First-principles data

InGa3N3As in Cm was studied in PBEsol, where its compression modulus equals 121 GPa. A Vac_Ba× center (site 1 of 2) in Ba₃InSb₂O₉ in P3̄m1, #164 (45 atoms per supercell) was studied in r2SCAN, where its avg. 1NN radial relaxation around the defect (+ outward, − inward) equals 0.109 Å and its maximum change in position of a host atom equals 0.131 Å. A two-dimensional crystal of TiNbMoS₆ was studied in PET-MAD-S 1.6 (machine-learned potential), where its formation enthalpy equals -1.16 eV/atom. The (010) surface of ScZrGe4 in Amm2 (5.7 Å film) was studied in r2SCAN, where its γ_surf equals 1.71 J m-2.